DFT results

1. Mo3Nb5 in P4/mmm, no. 123, (110) surface plane, t_film = 4.5 Å: r2SCAN+D3(BJ)-ATM (remark: doubtful: it includes the strain energy of another functional's geometry) surface energy σ 2.9 J/m^2
2. Cd2S2SeSn in P3m1, no. 156, (11-20) surface plane, t_film = 9.9 Å: GGA-PBEsol calculated Eg (direct) 0.474 eV
3. BaPb3, slab cut parallel to the (0001) plane, thickness of about 14 Å, with substitution of the outermost Pb by Sb: HISS WF 3.5 eV
4. C4CuN4Ni, point defect C_N^× in a sheet, 20 atoms per supercell: HSE conduction band minimum below the vacuum level 5.5 eV
5. Hf3Se2, sheet: r2SCAN+rVV10 WF 3.9 eV
6. InAl4P4As in R3m: GGA-PBEsol elastic stiffness c13 43.35 GPa, elastic stiffness c33 152.5 GPa, elastic stiffness c44 36.07 GPa, Poisson's ratio (Voigt–Reuss–Hill average) 0.279, Vickers hardness predicted by an empirical model 6.210 GPa, polycrystalline longitudinal elastic wave velocity vl 6.470 km s⁻¹
7. B3P2Sb in P3m1, no. 156, point defect Si_P (site 4 of 4), 1 in every 16 substituted: GGA-PBEsol (remark: doubtful) ΔE_sub 0.7 eV
8. SnZr2 in Pnma, no. 62, (001) surface plane, t_film = 9.1 Å: r2SCAN+SOC WF 3.2 eV
9. B8MgTa3 in P6/mmm, no. 191, point defect V_Ta^× (site 2 of 2), 48 atoms per supercell: GGA-PBEsol electronic density of states near the Fermi level (within about 0.4 eV) 0.239 states/eV per atom
10. Te6Ti2Zr in P-31m, no. 162, atomically thin sheet, 2L: rev-vdW-DF2 cleavage energy 0.4 J/m^2
11. Y3Pd3Zn2Cd in Amm2: PET-MAD-S 1.6 (machine-learned potential) bulk modulus B0 83 GPa
12. EuHg in Pm-3m, no. 221, (110) surface plane, t_film = 13.4 Å: HISS (remark: doubtful: it includes the strain energy of another functional's geometry) surface energy σ 0.6 J/m^2